Calculated properties

According to RPBE//rev-vdW-DF2, an adlayer of NiCp on Al-terminated NiAl(100) (1.49 nm² cell) (remark: not checked against measurements) has an adlayer formation energy per adsorbate at 4.7/nm², with bulk Ni, gaseous CH4 and gaseous H2 as reference states of 6.32 eV.
According to optB88-vdW//rev-vdW-DF2, an adlayer of atomic O on Al/Ru-terminated RuAl(110) (1.01 nm² cell) (remark: not checked against measurements; the surface itself rearranges; at best metastable in rev-vdW-DF2; lies above a mixture of thinner and denser layers in rev-vdW-DF2; may be far too high, as forms that rebuild the surface were set aside) has an adsorbate formation energy averaged over the layer, 12.8 nm⁻², with the chemical potential set by O2(g) of -3.16 eV.